First-principles data

Ru$_2$Ni$_3$Al$_3$Si$_2$ (No. 38), (001) biaxial strain, ε$_∥$ = +3%, ε$_⊥$ = 0 by HISS → density of electronic states g(E) within roughly 0.2 eV on either side of the Fermi level 0.173 states/eV per atom, strain-induced change in total energy 32.68 meV/atom, half-trace of the in-plane stress tensor (compression negative) 13.70 GPa
Zr$_5$Ru$_4$In (No. 123) by HSE06 (remark: doubtful) → density of electronic states g(E) within roughly 0.2 eV on either side of the Fermi level 0.229 states/eV per atom
HfRu$_2$TiN$_2$ (No. 6) by PBEsol → density of electronic states g(E) within roughly 0.2 eV on either side of the Fermi level 0.539 states/eV per atom
Ta$_7$Ni (No. 229), (110) biaxial strain, ε$_∥$ = +2.25%, ε$_⊥$ = 0 by r²SCAN+rVV10+SOC → density of electronic states g(E) within roughly 0.2 eV on either side of the Fermi level 1.096 states/eV per atom
titanium(IV) carbide (No. 187) by PBEsol+SOC → density of electronic states g(E) within roughly 0.2 eV on either side of the Fermi level 0.216 states/eV per atom
FeMnPt$_3$Ni (No. 99), pressure: 6 GPa by PBEsol (remark: not the ground state) → density of electronic states g(E) within roughly 0.2 eV on either side of the Fermi level 1.312 states/eV per atom, spin polarization near E$_F$ 20.11 %, max. atomic spin moment m$_s$ 2.749 μ_B, orbital magnetic moment μ$_L$ of the most magnetic species 0.070 μ_B
AuAgIn$_2$ (No. 156), pressure: 3 GPa by PBEsol → density of electronic states g(E) within roughly 0.2 eV on either side of the Fermi level 0.328 states/eV per atom
Ru$_3$Ga (No. 225), at the lattice parameters of Co$_3$Ga by vdW-DF-cx → density of electronic states g(E) within roughly 0.2 eV on either side of the Fermi level 1.057 states/eV per atom, ⟨v$_F$⟩ 2.280 10⁵ m/s
TiNi4Al5 (P4/mmm), +2% biaxial strain in the (001) plane by HSE12 → density of electronic states g(E) within roughly 0.2 eV on either side of the Fermi level 0.248 states/eV per atom
Pu$_4$SeS$_3$ (No. 221), ε$_{biax}$ = +2.4% in the (001) plane by LDA → density of electronic states g(E) within roughly 0.2 eV on either side of the Fermi level 3.389 states/eV per atom, spin polarization near E$_F$ 89.37 %, max. atomic spin moment m$_s$ 4.824 μ_B, strain-induced change in total energy 19.27 meV/atom, half-trace of the in-plane stress tensor (compression negative) 5.591 GPa
Sc$_3$Rh$_2$Pt (No. 123), ε$_{biax}$ = -2% in the (001) plane by r²SCAN+SOC (remark: doubtful: the k-mesh, or the interpolation on it, may be too coarse) → density of electronic states g(E) within roughly 0.2 eV on either side of the Fermi level 0.380 states/eV per atom, strain-induced change in total energy 10.72 meV/atom, half-trace of the in-plane stress tensor (compression negative) -5.028 GPa
Fe$_2$PtPdNi$_4$ (No. 123) by BEEF-vdW → density of electronic states g(E) within roughly 0.2 eV on either side of the Fermi level 0.796 states/eV per atom, spin polarization near E$_F$ -62.20 %, max. atomic spin moment m$_s$ 3.024 μ_B, magnetocrystalline anisotropy energy (positive for an easy axis) 0.049 meV/atom, magnetocrystalline anisotropy energy density (positive for an easy axis) 0.661 MJ/m³, orbital magnetic moment μ$_L$ of the most magnetic species 0.068 μ_B
YNiGe2 (Cmcm), +3% biaxial strain in the (010) plane, other dimensions held by PBEsol → density of electronic states g(E) within roughly 0.2 eV on either side of the Fermi level 0.414 states/eV per atom, strain-induced change in total energy 19.72 meV/atom, half-trace of the in-plane stress tensor (compression negative) 5.888 GPa
BaAg2AlTe4 (I-42m) by r2SCAN → density of electronic states g(E) within roughly 0.2 eV on either side of the Fermi level 0.378 states/eV per atom
Mo$_4$IrRhCu$_2$ (No. 123) by r2SCAN → density of electronic states g(E) within roughly 0.2 eV on either side of the Fermi level 1.063 states/eV per atom
Ru$_9$Al (No. 187), at the lattice parameters of Ru$_9$Co by N12 → density of electronic states g(E) within roughly 0.2 eV on either side of the Fermi level 0.788 states/eV per atom
VTa$_2$TiN$_4$ (No. 156) by rSCAN → density of electronic states g(E) within roughly 0.2 eV on either side of the Fermi level 0.399 states/eV per atom
CoPtNi$_2$Si$_4$ (No. 107), ε$_{biax}$ = -1.2% in the (001) plane by r²SCAN+rVV10+SOC → density of electronic states g(E) within roughly 0.2 eV on either side of the Fermi level 0.287 states/eV per atom, strain-induced change in total energy 3.706 meV/atom, half-trace of the in-plane stress tensor (compression negative) -4.220 GPa
HfZrCo$_2$Zn$_2$ (No. 38), sheared by +1.5% between the [010] and [100] axes by PBEsol → density of electronic states g(E) within roughly 0.2 eV on either side of the Fermi level 0.565 states/eV per atom, strain-induced change in total energy 1.140 meV/atom, σ$_{shear}$ 1.671 GPa
TaPt (No. 221) by AM05 → density of electronic states g(E) within roughly 0.2 eV on either side of the Fermi level 1.368 states/eV per atom, ⟨v$_F$⟩ 4.450 10⁵ m/s
Ca2Fe2Pb2C (C2/m), -1.5% biaxial strain in the (001) plane by r2SCAN → density of electronic states g(E) within roughly 0.2 eV on either side of the Fermi level 0.515 states/eV per atom, strain-induced change in total energy 3.186 meV/atom, half-trace of the in-plane stress tensor (compression negative) -1.598 GPa
K$_2$BaIrO$_5$ (No. 71), (001) biaxial strain, ε$_∥$ = +1%, ε$_⊥$ = 0 by SG4 → density of electronic states g(E) within roughly 0.2 eV on either side of the Fermi level 0.759 states/eV per atom, strain-induced change in total energy 1.961 meV/atom, half-trace of the in-plane stress tensor (compression negative) 2.236 GPa
Nb2Os (P-3m1), on the lattice of V2Os by r2SCAN → density of electronic states g(E) within roughly 0.2 eV on either side of the Fermi level 0.480 states/eV per atom, ⟨v$_F$⟩ 7.945 10⁵ m/s
Y$_3$NiCd$_2$ (No. 164), at the lattice parameters of Y$_3$PtCd$_2$ by r2SCAN → density of electronic states g(E) within roughly 0.2 eV on either side of the Fermi level 0.624 states/eV per atom
NaCd$_4$Bi$_3$ (No. 123) by r2SCAN → density of electronic states g(E) within roughly 0.2 eV on either side of the Fermi level 0.188 states/eV per atom
In3BN2P2 (P3m1), -3.6% biaxial strain in the (0001) plane by TPSS → density of electronic states g(E) within roughly 0.2 eV on either side of the Fermi level 0.136 states/eV per atom
La$_4$PSe$_3$ (No. 139), (001) biaxial strain, ε$_∥$ = +2.25%, ε$_⊥$ = 0 by r²SCAN+D3(BJ)-ATM → density of electronic states g(E) within roughly 0.2 eV on either side of the Fermi level 0.517 states/eV per atom
Ir$_2$Ni (No. 164), ε$_{biax}$ = +0.75% in the (11-20) plane by PBEsol → density of electronic states g(E) within roughly 0.2 eV on either side of the Fermi level 1.337 states/eV per atom, ⟨v$_F$⟩ 3.818 10⁵ m/s, strain-induced change in total energy 2.953 meV/atom, half-trace of the in-plane stress tensor (compression negative) 4.831 GPa
PdZrF$_6$ (No. 148), pressure: 6 GPa by PBEsol+SOC → density of electronic states g(E) within roughly 0.2 eV on either side of the Fermi level 1.076 states/eV per atom
MnFeRhGe (No. 216) by HISS (remark: doubtful: the run may have ended in a false, metastable or unconverged electronic or spin state) → density of electronic states g(E) within roughly 0.2 eV on either side of the Fermi level 0.741 states/eV per atom, spin polarization near E$_F$ -57.02 %, max. atomic spin moment m$_s$ 4.107 μ_B
UPt4Cu (F-43m) by PBEsol+SOC (remark: doubtful: the cells may be in different spin or electronic states, so their differences needn't come from the stated change) → density of electronic states g(E) within roughly 0.2 eV on either side of the Fermi level 1.326 states/eV per atom
MnMo$_5$ (No. 65) by r2SCAN (remark: not the ground state) → density of electronic states g(E) within roughly 0.2 eV on either side of the Fermi level 0.727 states/eV per atom, spin polarization near E$_F$ 44.75 %, G$_{Hill}$ 96.39 GPa, E$_{Hill}$ 253.3 GPa, max. atomic spin moment m$_s$ 3.309 μ_B, Poisson's ratio (Voigt–Reuss–Hill average) 0.314